DFT results

HSE06 gives a neutral vacancy on the barium sublattice (next to 8 Au and 4 Si) in Ba2Au3Si (space group Pmm2) (24-atom cell, chemical potentials of the pure elements) (remark: doubtful: it includes the strain energy of another functional's geometry) a formation energy of 3.18 eV.
r2SCAN gives a (001)-oriented ScTiNi surface (space group Pnma) (3.7-Å-thick slab) a mean distance to the nearest neighbour of 2.307 Å, a distance between the film's outermost nuclei of 2.050 Å and a shortest distance between two atoms of 2.235 Å.